Calculated properties

Crystal & System & Method & on-site force constant along the stiffest axis (all other atoms fixed) [eV/Å²] & Intermediate principal value of the onsite force-constant tensor Φ$_{ii}$ (all other atoms clamped) [eV/Å²] & Smallest eigenvalue of the on-site force-constant matrix with all other atoms held fixed [eV/Å²] \\
\hline
diamond cubic Si & B–Pt complex (BSi–PtSi), charge 0, Cs but nearly C3v symmetry, atom: the defect's B, with 3 Si and 1 Pt as neighbours & r²SCAN & 12.5 & 10.4 & 9.26 \\